DFT results

Within r2SCAN+rVV10, In2CdTe3Se [P1, no. 1] is found to have an average Bader volume of Cd of 23.8 Å3, an average Bader volume of In of 23.7 Å3, an average Bader volume of Te of 42.8 Å3 and an average Bader volume of Se of 35.9 Å3. Within r2SCAN meta-GGA, KCuNpS3 [Cmcm] is found to have an average Bader volume of K of 21.3 Å3, an average Bader volume of Cu of 13.3 Å3, an average Bader volume of Np of 18.8 Å3 and an average Bader volume of S of 29.8 Å3. Within r2SCAN meta-GGA, Zn2LaSr [P4/mmm, no. 123] is found to have an average Bader volume of Sr of 22.1 Å3, an average Bader volume of La of 26.0 Å3 and an average Bader volume of Zn of 31.7 Å3. AlY3O6 [R-3, no. 148] was studied in r2SCAN meta-GGA, where its average Bader volume of Y equals 12.7 Å3, its average Bader volume of Al equals 3.4 Å3 and its average Bader volume of O equals 14.9 Å3.